First-principles data

Q: What does perturbation theory (r2SCAN) give for Hf2N2S (Immm)?
A: The electronic permittivity, as AMSET was given it is 7.1.

Task: estimate the perturbation theory (r2SCAN) result for ordered CuGa₀.₅Al₀.₅O₂ (P3̄m1, No. 164) (temperature: 300, bands: hse06, carriers: holes, doping: 19).
Answer: electronic permittivity, as AMSET was given it 5.4